[DFT-PBEsol] Na2Bi2Te3Se in Imm2 (remark: doubtful: it includes the strain energy of another functional's geometry): formation energy = -0.50 eV/atom
[MS2] cubic ordered Sn₀.₁₂₅Si₀.₈₇₅ in P4̄3m, cubic, (001) plane strained biaxially by -1%: calculated smallest direct gap = 0.537 eV
[DFT-PBE] orthorhombic CrSi₆Zr₂ in C222, orthorhombic: formation energy = -0.39 eV/atom
[PET-OMat-S (machine-learned potential)] tetragonal AlSn₂ in I4/mmm, tetragonal: volume = 24.3 Å³/atom